Simulation summary

compound, system, method, remark, "core-level W 4f7/2 binding-energy shift (relative to W bonded to 4 N in gaseous W(NtBu)2(NMe2)2, after adding the adsorbate-free surface's work function) [eV]"
uncovered (111) face of copper, "W atom (bonded to 4 N) of intact adsorbed W(NtBu)2(NMe2)2, 0.67 nm⁻² coverage", PBEsol ΔSCF on r2SCAN+rVV10 geometries, not checked against measurements; less sure for a transition metal in a compound, 0.00